Sr$_{2}$AlNbO$_{6}$ in P4/mmm, lattice fixed to that of Sr$_{2}$ScNbO$_{6}$
functional: TPSS
calculated minimum direct energy gap: 1.354 eV

RuCo2 in Fm-3m
functional: DFT (PBE)
enthalpy of formation: 0.75 eV/atom

GeSn$_{3}$S$_{5}$Se$_{3}$ in Pm, -0.8% equibiaxial strain in (001)
functional: PBE+D3(BJ)
remark: doubtful
harmonic mean of the directional hole effective masses: 0.609 m0

NiAs-type SnCu, +2.25% uniaxial strain parallel to [0001]
functional: DFT (PBE)
N(E) within ~0.2 eV of E$_{F}$: 0.344 states/eV per atom
average band velocity magnitude at E$_{F}$: 10.87 10⁵ m/s
uniaxial stress σ (positive in tension): 2.598 GPa